Calculated properties

Q: What does PET-MAD-S 1.6 (machine-learned potential) give for the Ag-Cu-Sn compound AgCu2Sn (Fm-3m, no. 225)?
A: The lowest zone-center optical phonon frequency (negative if imaginary) is 100.6 cm^-1.

Task: estimate the PBEsol result for ScN (Fm-3m) (-2% uniaxial strain along [111]).
Answer: density of states N(E) averaged over approximately EF ± 0.2 eV 0.033 states/eV per atom, energy relative to the unstrained structure 5.852 meV/atom and uniaxial tensile stress (negative in compression) -7.995 GPa

Q: What does r2SCAN give for scandium aluminum nitride (ScAl3N4) (Cm, no. 8) (-1% isotropic strain within the (100) plane)?
A: The lattice parameter a is 21.10 Å, the b is 3.171 Å, the cell length c is 5.552 Å, the ρ is 3.368 g/cm³, the average nearest-neighbor distance ⟨dNN⟩ is 1.900 Å and the shortest center-to-vertex distance in the N coordination polyhedron is 1.832 Å.

Task: estimate the LDA (VWN) result for hcp copper (+0.8% isotropic strain within the (0001) plane).
Answer: density of states N(E) averaged over approximately EF ± 0.2 eV 0.321 states/eV per atom and Fermi velocity averaged over the Fermi surface 10.01 10⁵ m/s